First-principles data

MgZnO2 (Pmc2₁) with 12.5% Mo substitution for Mg (2.6×10²¹ cm⁻³), ordered alloy, periodic array of neutral dopants, at the undoped r2SCAN lattice, site symmetry 1, no spin-orbit coupling | TASK on r2SCAN geometries (remark: not checked against measurements; the host is distorted throughout the cell; another form is close in energy, and other methods may prefer it) | calculated average majority-spin Mo d-level energy in the gap above the valence-band edge: 2.19 eV | calculated bottom of the majority-spin Mo d level in the gap, above the valence band edge: 1.90 eV | calculated top of the majority-spin-channel Mo d defect band in the gap, referenced to the VBM: 2.55 eV | filling of the majority-spin Mo d level in the gap: 100 % | localization on Mo of the majority-spin Mo d level in the gap: 64 %